DFT results

Ti₃Si₄C₇ (R3m), +2.4% biaxial strain parallel to (0001), zero out-of-plane strain by r²SCAN => mean nearest-neighbor separation 1.949 Å, shortest center-to-vertex distance in the C coordination polyhedron 1.895 Å, longest C–neighbour distance in the first coordination sphere 2.099 Å
Hf₄C₂AsS (P6̄m2) by GGA-PBEsol => V/N 15.0 Å³/atom
CdHgZn2S4 (I-42m), -2% uniaxial strain along [001] by HSE => calculated band gap 2.08 eV
barium calcium titanium oxide Ba₂Ca₄TiO₈ (I4/mmm) by r²SCAN => median optical excitation energy 8.401 eV
GeH₃Cl (chlorogermane) (Cmc2₁) by HSE06+BSE => ground-state direct-exciton binding energy 1.544 eV, lowest dipole-allowed exciton energy 4.737 eV, BSE refractive index at 589 nm 1.787
strontium calcium yttrium oxide SrCaY₄O₈ (Amm2) by HSE06+BSE => BSE refractive index at 589 nm 2.053
lanthanum vanadium nickel oxide La₂VNiO₆ (R3̄), (0001) biaxial strain, ε = -0.5% by PET-OMat-S (machine-learned potential) (remark: not the ground state) => V/N 12.1 Å³/atom
TaP (tantalum phosphide) (I4₁md), +0.8% uniaxial deformation along [110] by r²SCAN => mean ε_trans -0.207 %
B11 TiAg (P4/nmm), +0.8% uniaxial strain along [110] by HSE => density of states N(E) averaged over approximately E_F ± 0.2 eV 0.280 states/eV per atom, ΔE vs. the undeformed cell 0.236 meV per atom, applied uniaxial stress (σ > 0 for tension) 0.636 GPa
CaLaAuSSe₂ (Cmcm), under 2 GPa by r²SCAN => hole effective mass (harmonic mean over directions) 0.804 m_0
LiMgIr₄Sn₄ intermetallic (Pmm2), (001) biaxial strain, ε = -1.5% by PET-MAD-S 1.6 (machine-learned potential) => ΔE vs. the undeformed cell 4.780 meV per atom, average in-plane normal stress (+ tensile, − compressive) -2.813 GPa
T′-phase lanthanum cuprate, [100]–[001] shear strain: +1.2% by r²SCAN => mean nearest-neighbor separation 2.208 Å, shortest center-to-vertex distance in the O coordination polyhedron 1.996 Å, longest O–neighbour distance in the first coordination sphere 2.374 Å
Ti₃Mo₅ intermetallic (Cmmm) by GGA-PBEsol => heat of formation -0.09 eV/atom
Hg2Be2SeTe3 (P3m1) by GGA-PBEsol => heat of formation -0.18 eV/atom
Fe₆In₂SnPb₃ intermetallic (Imm2) by HSE (remark: not the ground state) => total magnetic moment per atom 1.38 Bohr magnetons per atom
C6H8N2Se2 (P21/c) by r²SCAN+D3(BJ) => density ρ 2.140 g/cm³, mean nearest-neighbor separation 1.285 Å, lattice parameter b 12.30 Å, c lattice constant 8.952 Å, cell angle beta (conventional cell) 95.05 deg